Calculated properties

| formula | symmetry | system | method | result |
|---|---|---|---|---|
| hexagonal CSTl2V | P-6m2, No. 187 | spins ferromagnetic | DFT (LDA) | density of states within about 0.4 eV of the Fermi energy 0.593 states/eV per atom; spin polarization near the Fermi level 19.93 % |
| BiNbTe4 | P21/m | - | revTPSS | density of states within about 0.4 eV of the Fermi energy 0.641 states/eV per atom |
| tetragonal Co2Fe2Ni7Ti | P-4m2, No. 115 | - | DFT-PBEsol | density of states within about 0.4 eV of the Fermi energy 0.815 states/eV per atom; spin polarization near the Fermi level -37.67 %; maximum atom-resolved spin moment 2.778 μB |
| Ag3Al3N2F6 | P-4m2 | at 8 GPa | DFT (LDA) | density of states within about 0.4 eV of the Fermi energy 0.176 states/eV per atom |